According to r2SCAN+U, Ni3SiO6 [R3] has an E(lowest collinear) − E(noncollinear) of 0.0 meV per magnetic atom, a stabilisation energy of non-collinear magnetic order at fixed crystal structure of 0.0 meV per magnetic atom, a noncoplanar stabilization energy relative to the most stable coplanar or collinear spin configuration of 0.0 meV per magnetic atom, a stabilization energy of the most stable spin configuration found, collinear or not, relative to the trial's own configuration of 0.0 meV per magnetic atom, a net moment per magnetic atom from an unconstrained noncollinear calculation of 2.00 Bohr magnetons and a magnetisation with non-collinear order allowed of 0.52 T.